Crystal & Space group & Case & Functional & Remark & Density of states within about 0.4 eV of the Fermi energy [states/eV per atom] \\
\hline
La3ZnO6 & Cmc21 & neutral Zn-on-La antisite (site 1 of 2), 40-atom cell & BEEF-vdW & - & 0.997 \\
W2Mo7Pt3 & Pm & Ta substituting for W (site 2 of 2), 1 in 4 & AM05 & - & 0.865 \\
NbMo3S2Se6 & P3m1 & - & vdW-DF-cx & - & 0.231 \\
NbIr3 & Pm-3m & Pd substituting for Ir, 1 in 24 & r2SCAN & - & 0.385 \\
tetragonal BeAg₂SnTe₄ & I-42m & substitutional Cu on the Ag site (Cu_{Ag}), 1 in 8 & r2SCAN+SOC & doubtful: the average over energy may be far from the value at the Fermi level itself, and can even change the other way & 0.175 \\
Sc3ZrSn2N2 & P3m1 & Nb substituting for Zr, 1 in 4 & BEEF-vdW & - & 0.396 \\
A15 Nb₃Rh & - & substitutional Co on the Nb site (Co_{Nb}), 1 in 24 & r2SCAN+rVV10 & - & 0.858 \\
monoclinic La₂Ag₂Al₃ & C2/m & substitutional Ni on the Al site (Ni_{Al}) (5-fold site), 1 in 12 & r2SCAN+rVV10 & - & 0.588 \\
orthorhombic Mo₃Rh₅ & Amm2 & substitutional W on the Mo site (W_{Mo}) (site 3 of 3), 1 in 12 & r2SCAN & - & 0.755 \\
cubic Ti₃SnH & Pm-3m & neutral missing H atom (V_{H}), 35-atom cell & HSE06 & - & 0.702 \\
tetragonal La₂Rh₃CuGa₄ & P-4m2 & substitutional Sn on the Ga site (Sn_{Ga}) (site 2 of 3), 1 in 16 & SOGGA & - & 0.689 \\
Nb6Mo5Mn & Immm & - & r2SCAN & - & 0.649 \\
SrAuAg2 & R3m & Mg substituting for Ag (10-fold site), 1 in 16 & r2SCAN-L & - & 0.332 \\
CoAl6Si2 & P31m & - & rMS-RPBEl & - & 0.259 \\
Hf4TaC3N2 & Cm & neutral N vacancy (next to 4 Hf and 2 Ta), 30-atom cell & HSE06 & - & 0.210 \\
cubic ordered Ta₀.₄₃₇₅Nb₀.₅₆₂₅ & Pm-3m & neutral missing Ta atom (V_{Ta}) (site 3 of 3), 32-atom cell & PBEsol & - & 1.200 \\